Simulation summary

a-InGaO (In:Ga = 1:2), O atom (bonded to 3 In and 1 Ga; to 2 In and 1 Ga without the defect; 2.85 Å from the defect) at interstitial H (charge -1; as a hydroxyl; nearest metals Ga at 2.5 Å, Ga at 2.6 Å, In at 2.6 Å, Ga at 2.8 Å and In at 2.8 Å); DFT (r2SCAN) (remark: such values missed their lab check; a learned potential made the glass; metals trap two of the electrons, and in HSE06 such forms are almost never as stable as charge +1; includes a lasting rearrangement of the glass); C_Q(¹⁷O): 2.85 MHz; asymmetry parameter η of the electric field gradient tensor: 0.39